Simulation summary

HSE06 hybrid DFT predicts that a slab cut parallel to the (100) plane of CuZn2Al (approximately 9 Å thick, indexed in the unit cell of the ordered structure) (remark: doubtful) has a vacuum work function of 4.47 eV. DFT-LDA gives the (100) surface of YTiNbIr2 (I-4m2, No. 119) (8.6 Å thick film) a vacuum work function of 4.25 eV. r2SCAN meta-GGA gives the (101) surface of BaMn2Bi2 (I4/mmm, No. 139) (8.6 Å thick film) (remark: not the ground state; doubtful) a vacuum work function of 4.01 eV. HSE06 hybrid DFT predicts that a slab cut parallel to the (100) plane of FeIrB (approximately 8 Å thick, indexed in the unit cell of the ordered structure) has a vacuum work function of 4.87 eV. r2SCAN meta-GGA gives the (110) surface of TiNb2Ru3 (P4/mmm, No. 123) (8.6 Å thick film) a vacuum work function of 4.44 eV. DFT-LDA predicts that the (100) surface of Sr2NiO3Cl (P4/nmm, No. 129) (9.5 Å thick film) has a vacuum work function of 4.40 eV. HSE06 hybrid DFT predicts that the (100) surface of TaAsTe (Immm, No. 71) (3.6 Å thick film) has a vacuum work function of 4.14 eV. LDA+U predicts that a slab cut parallel to the (11-20) plane of VGaO2 (approximately 8 Å thick, indexed in the unit cell of the ordered structure) has a vacuum work function of 4.22 eV. HISS predicts that the (11-20) surface of In5As2Sb3 (R-3m, No. 166) (8.2 Å thick film) has a vacuum work function of 4.80 eV. DFT (PBEsol) gives a (110) film of TiAu2Al (about 9 Å thick, with Tl for the outermost Al) a vacuum work function of 4.35 eV. DFT (PBEsol) predicts that the (10-10) surface of YAgSn (P63mc, No. 186) (12.1 Å thick film) has a vacuum work function of 4.59 eV. r2SCAN meta-GGA gives the (11-20) surface of NbTi2C3 (P-3m1, No. 164) (9.2 Å thick film) a vacuum work function of 3.83 eV.